DFT results

formula & symmetry & system & method & band gap of the paramagnetic state from DMFT [eV] & m*/m_DFT from DMFT & Sommerfeld parameter γ per f.u. in dynamical mean-field theory (DMFT) [mJ/(mol K²)] & largest persistent on-site moment along one axis in the paramagnetic DMFT solution [Bohr magnetons] & largest single-axis instantaneous local moment from dynamical mean-field theory [Bohr magnetons] \\
\hline
monoclinic NiHf2S4 & C2/m, #12 & double counting: fixed, kelvin: 600 & PBEsol+DMFT at 600 K with a fixed double counting, paramagnetic & 0.0 & 2.3 & 9.3 & 0.4 & 1.04 \\
trigonal NiZr4S8 & P3m1, #156 & u: 9.2, double counting: fixed, kelvin: 600 & PBEsol+DMFT at 600 K with U = 9.2 eV and a fixed double counting, paramagnetic & 0.0 & 3.1 & 5.9 & 0.7 & 1.05 \\